{"formula": "Si", "case": "complex formed by an indium substitutional and a boron substitutional, charge -1, spin 1/2, about C3v symmetry, nucleus: Si with 3 Si at 2.32 to 2.35 Å and 1 In at 2.56 Å, 4.19 Å from the atom with the most spin, mean of 3 alike", "xc": "HSE06 hybrid DFT", "remark": "the isotropic part lacks core polarization", "²⁹Si isotropic hyperfine coupling constant [MHz]": -2.84, "²⁹Si dipolar hyperfine coupling T (A∥ = a_iso + 2T) [MHz]": -3.04}